DFT results

[HSE06] hexagonal La2O3 in P-3m1, Si on La's site next to Zr on La's site, charge +1, spin 1/2, about Cs symmetry, nucleus: La with 7 O at 2.37 to 2.72 Å, 5.76 Å from the atom with the most spin, mean of 2 alike (remark: hardly checked against measurements for such a metal; this charge is never the stable one; the isotropic part lacks core polarization): A_iso(¹³⁹La) = 7.47 MHz, anisotropic ¹³⁹La hyperfine coupling constant b (A∥ = a + 2b) = 0.28 MHz